Calculated properties

crystal; space group; case; theory; remark; result
4H-SiC; -; Mg(Si)–Be(Si), both on k sites of Si, spin moment 0 μB in charge state -2 and 1 μB in charge state -3, metastable in charge state -3; r2SCAN; "the spin is unsure; the pair isn't bound at some charges; this method missed its lab check"; "charge-state transition level (2-/3-) referenced to the VBM 1.24 eV; charge-state transition level (2-/3-) under the CBM 1.36 eV"
CHCHCHCC(ads) → C2H2(ads) + CHCC(ads) on mixed-terminated (Hf/N) HfN(100); -; -; rev-vdW-DF2; this method missed its lab check; activation barrier relative to the adsorbed reactant 1.20 eV
the reaction Ni(tmeda)(CH3)Cl* → Ni(tmeda)Cl* + CH3* on Al-terminated NiAl(100); -; tmeda: tetramethylethylenediamine; harmonic transition-state theory on rev-vdW-DF2; "this method missed its lab check on barriers; the saddle has no imaginary mode on a rigid slab"; common logarithm of the rate constant of the back reaction in s⁻¹ per site, at 300 °C and unit coverages -0.9
anatase (TiO2); -; H(i)–Al(Ti), charge +1, spin 1/2, about Cs symmetry, nucleus: H with 1 O at 0.98 Å, part of the defect, 3.83 Å from the atom with the most spin; DD-PBE0 on HSE06 geometries; a lower, rearranged state exists; "¹H isotropic hyperfine coupling constant -0.41 MHz; T(¹H) (A∥ = A_iso + 2T) 1.17 MHz; Voronoi spin population of the atom 0.000 electrons"
hydrogen-terminated germanium (111) with one Ge-H bond per top-layer atom; -; etch step (*Ge)GeH2(OH) → *GeH + GeH(OH)(g) (GeH(OH) leaving), cell area 1.25 nm²; r2SCAN+rVV10; this method missed its lab check on barriers; "activation energy Ea 1.62 eV; effective barrier (largest energy rise from an earlier to a later state along the pathway, including desorption) 1.66 eV"
polar o-Hf0.5Zr0.5O2 with 6.25% of the cations replaced by Ba and 3.12% of the O sites left vacant as compensation; -; (001) layer under equibiaxial strain of 0%, one Hf15Zr15Ba2O62 special quasi-random cell, domain-wall-free switching through Pbcm with oxygen displaced across the cation layers; r2SCAN; not checked against measurements; "polarization switching barrier 136.6 meV per formula unit; energy of the switched state relative to the initial state, with the dopant sites unchanged 0.2 meV per formula unit; Ps along c (ΔP/2) 61.8 μC/cm²"
the gas-phase ligand exchange NbBr5 + BCl3 → NbBr4Cl + BBrCl2; -; -; transition-state theory with Eckart tunneling on ωB97M-V//ωB97X-D3(BJ); not checked against measurements; "log10 k at 100 °C (high-pressure limit, k in cm³ molecule⁻¹ s⁻¹) -17.1; log10 k at 200 °C (high-pressure limit, k in cm³ molecule⁻¹ s⁻¹) -16.7; log10 k at 300 °C (high-pressure limit, k in cm³ molecule⁻¹ s⁻¹) -16.4; log10 k at 400 °C (high-pressure limit, k in cm³ molecule⁻¹ s⁻¹) -16.2"
silicon nitride wet-etch step in which two HF molecules cleave the Si-N bond of the model cluster SiH(OH)2-NHSiH3 in water; -; associative reaction path, 1 M etchant as a preformed complex, 3 added explicit waters; r2SCAN-D4/SMD//B3LYP-D4; this method missed its lab check; "Gibbs free energy of the reactant complex relative to the separated reactants at 25 °C 19.5 kJ/mol; ΔG‡(TS1) vs. separated reactants (Si–F formation, 25 °C) 42.2 kJ/mol; G_rel of the intermediate (adduct, 25 °C, separated reactants as reference) -18.2 kJ/mol; Gibbs free energy of the product complex relative to the separated reactants at 25 °C -55.1 kJ/mol"
amorphous oxide with a metal composition of In:Ga:Zn = 1:4:1; -; "O atom (bonded to 1 In and 2 Ga; 2.80 Å from the defect) at an O vacancy holding two H (charge 0; as two H on metals; the missing O was bonded to 1 In, 1 Ga and 1 Zn; nearest metals Ga at 1.7 Å, Zn at 2.1 Å, In at 2.3 Å, Ga at 3.3 Å and Ga at 3.7 Å)"; r2SCAN; "not checked against measurements; a learned potential made the glass; with the core hole its sign may differ"; "initial-state O 1s binding energy relative to the average for oxygen in the defect-free film -0.13 eV; O 1s binding energy shift in the initial-state approximation, relative to the same atom without the defect 0.04 eV"
zinc-blende Ge0.5Si0.5; -; Sr(Si) defect, ordered structure, neutral defect, Sr relaxed off-site, resembling an interstitial–vacancy pair, defect concentration 1×10²⁰ cm⁻³; HSE06 (partly with r2SCAN force constants) + T-matrix and Boltzmann transport; "the same calculation in r2SCAN missed its lab check; rough, as its electronic state depends on the k-points; the real, disordered material conducts heat much less well; rough, as an atom is too loosely held to be harmonic"; "κL at 200 K 35.3 W/m·K; κL at 400 K 23.1 W/m·K; κL at 600 K 18.6 W/m·K"
solid Pt(C9H12F6NO2)2 (C9H12F6NO2 has SMILES COCCN=C(C)CC([O-])(C(F)(F)F)C(F)(F)F); -; molecular crystal, space group P-1, 1 formula unit per primitive cell, hypothetical packing copied from the Pd analogue; rev-vdW-DF2; this method missed its lab check on differences between like compounds; vibrational zero-point energy of the vapour relative to the solid -5.6 kJ/mol
gas-phase dissociative ionization e⁻ + Si(NH2)(NMe2) → Si(NH2) + NMe2⁺ (rearranged) + 2 e⁻; -; -; ωB97M-V//ωB97X-D3(BJ); not checked against measurements; Eth (thermochemical, 0 K) 9.54 eV
amorphous oxide with a metal composition of In:Ga:Zn = 3:1:1; -; "O atom (bonded to 1 In, 1 Ga and 1 Zn; 2.81 Å from the defect) at an O vacancy holding one H (charge -1; as H on metal; the missing O was bonded to 2 In and 2 Zn; nearest metals Zn at 1.7 Å, In at 1.9 Å, Zn at 2.2 Å, In at 2.4 Å and Zn at 3.3 Å)"; HSE06 on r2SCAN geometries; "such values missed their lab check; a learned potential made the glass; it may ionize in a larger cell; metals trap two of the electrons, and in HSE06 such forms are almost never as stable as charge +1; the sign means little, as η is near 1"; ¹⁷O NMR quadrupolar coupling parameter C_Q 3.18 MHz
MgZn3Se4; P-43m; interstitial P, an ordered alloy; r2SCAN with HSE06 band edges; "a lower state may be missing; a further charge may be stable"; lowest stable net charge -1 e
bond cleavage in CH3CH2I* to yield C2H5* and I* on Ru(0001) with an acetylacetonate adlayer of 2.5 ligands nm⁻²; -; 1.59 nm² cell, acac: acetylacetonate; rev-vdW-DF2; "this method missed its lab check on clean surfaces' barriers; any barrier to entering the layer is left out"; TS energy vs. gas-phase reactant -1.20 eV
cubic Ir; #225; Pd on Ir's site at the 1/2⟨110⟩ 60° dislocation, b = 1/2⟨110⟩, line direction ⟨110⟩, slip plane (111), defect spacing of 8.1 Å along the line; PBEsol; -; distance from the dislocation core center to the most stable site 3.6 angstrom
α-Al2O3; R-3c; C on Al's site next to Ga on Al's site, in its lowest form at each charge; r2SCAN; "the supercell may bias an open shell's anisotropy; not checked against measurements"; "strain derivative of the defect formation energy, dE_f/dε, for biaxial tension in the (001) plane, q = +3, EF at the VBM 125 meV/%; minimum ∂E_form/∂ε over orientations, uniaxial tension along [100] with lateral relaxation, charge state +3, Fermi level at Ev 36 meV/%; max. dE_f/dε over orientations (uniaxial stress ∥ [100], tensile ε > 0, q = +3, EF = E_VBM) 54 meV/%"
alpha-BeO; -; V(O) defect, total spin moment of 1 μB in the -1 charge state and 0 μB in the -2 charge state; HSE06; "one charge is never the lowest (negative U); such barriers missed their lab check, and real ones can be far lower"; "classical barrier for electron capture at charge state -1 (configuration-coordinate diagram) 0.17 eV; nonradiative electron capture barrier in the Marcus approximation, charge state -1 before capture 0.05 eV"
gas-phase ligand exchange Rh(EtCp)(cod) + AlCl3 → Rh(cod)Cl + Al(EtCp)Cl2; -; cod: 1,5-cyclooctadiene; transition-state theory with Eckart tunneling on ωB97M-V//ωB97X-D3(BJ); "not checked against measurements; in ωB97M-V at 300 °C it's limited by the products' separation, so only an upper bound; overstated, as the saddle lies below the reactants"; "log10 per-collision reaction probability (HPL, 100 °C) -16.5; log10 per-collision reaction probability (HPL, 200 °C) -12.7; log10 per-collision reaction probability (HPL, 300 °C) -10.2; log10 per-collision reaction probability (HPL, 400 °C) -8.4"
cubic In2O3; -; Te(O) defect, total magnetization (μB): 0 for q = +6, 1 for q = +5, metastable minimum for q = +6; r2SCAN; "it has rearranged away from the named sites; a lower state was found; one charge is never the lowest (negative U); an unsure charge correction; from an extrapolated curve; such values missed their lab check"; Franck–Condon shift dFC in charge state +5, from the geometry of charge state +6 1.48 eV
gas-phase TS for protolytic formation of MoO(OOH)F3 from MoOF4 and H2O2 with release of HF; -; S = 0 pathway; ωB97X-D3(BJ); -; "Mo-F distance (breaking bond) 2.20 angstrom; Mayer bond order of the breaking Mo–F bond 0.42; H-O distance (breaking bond) 1.19 angstrom; Mayer bond order of the breaking H–O bond 0.49; length of the forming Mo–O bond 2.11 angstrom; Mo–O Mayer bond order (forming bond) 0.61"
H_i near the a-HfO2/a-Al2O3 interface; -; within amorphous Al2O3, 1.0 Å off interface 1, attached to 1 O in charge state q = +1, to 1 Al and 1 Hf in charge state q = -1; HSE06; "one site in one model; the H stays a proton, with its electrons on the stack's own atoms; this method missed its lab check"; Hubbard U of the defect level, U_eff, with q = 0 as the middle charge state -2.50 eV
step in which adsorbed MoOCl4 and adsorbed SiCl3 react to give adsorbed MoOCl3 and adsorbed SiCl4 on Si-terminated Mo5Si3(110); -; -; r2SCAN+rVV10//rev-vdW-DF2; "this method puts whole depositions too far uphill; a bond is so stretched that an adsorbate may be little more than its pieces"; energy of reaction with all species adsorbed separately 0.34 eV
RhAl; Pm-3m; interstitial P, most stable site, P next to 2 Al and 4 Rh, P taken from P2 gas; PBEsol on rescaled r2SCAN geometries; "not checked against measurements; the small cell strains the interstitial, raising its energy"; "solution energy E_sol excluding zero-point energy 4.32 eV; energy of dissolution (r2SCAN ZPVE included) 4.38 eV"